First-principles data

AgPt2S3 (P-3m1) (element: Ag) was studied in r2SCAN, harmonic, where its single-axis r.m.s. atomic displacement √⟨u²⟩ of Ag at T = 298 K (r2SCAN meta-GGA) equals 0.129 angstrom.
Al3P3N8 (P4332) was studied in DD-r2SCANH, where its DD-r²SCANH E_g(min. direct) − E_g(fundamental) equals 0.00 eV.